{"compound": "the aqueous cleavage of the Hf-O bond of Hf(OH)3-OTi(OH)3 (a cluster model of doped or mixed HfO2) by H3PO4", "system": "3 further explicit waters, etchant at 1 mol/L, a path on which the metal first binds the new group", "method": "PBE0-D3(BJ)/SMD//B3LYP-D4", "remark": "this method missed its lab check; the change with temperature is unreliable; the metal has fewer neighbors than in many solids, so may react far more easily than its film; the metal may hold too few waters; ωB97M-V's barriers on metals are below measured ones; forms with a further bridge, which can be much lower, were left out", "log₁₀(k_TST/s⁻¹) per bond (80 °C, [etchant] = 1 M)": 2.0, "log₁₀(k_TST/s⁻¹) per bond (160 °C, [etchant] = 1 M)": 3.8}